compound, system, theory, remark, shortest nonbonded S···Si distance between adsorbate S and surface Si [Å], largest-magnitude change in S-H bond length on adsorption (signed) [Å]
H2S on the (0001) face of low-quartz SiO2 bearing 9.7 geminal silanol groups per nm², "non-dissociative adsorption, θ = 0.70 nm⁻²", r2SCAN+rVV10, -, 3.79, 0.001
"H2S adsorbed on bare Si(111), with adatoms and rest atoms (2×2)", "non-dissociative adsorption, θ = 0.65 nm⁻²", r2SCAN+rVV10, "at best metastable, as a reacted form is lower in r2SCAN+rVV10", 3.67, 0.004